Calculated properties

Compound & Case & Theory & Remark & Binding energy to the wall (positive if they attract) [eV] & Size of its energy difference between the two domains [eV] \\
\hline
Hf dopant on the Zr site at the 180° (010) domain wall in orthorhombic Pca2_1 Hf0.5Zr0.5O2 & wall: locally Pbca with tetragonal pattern reversed and polar layers in register, cation order: alternating planes along c, charge: 0, defect position: (0.5, 0, 0.5) in nonpolar parent cell, wall area per defect: 53 Å² & r2SCAN+rVV10 & not checked against measurements & 0.005 & 0.000 \\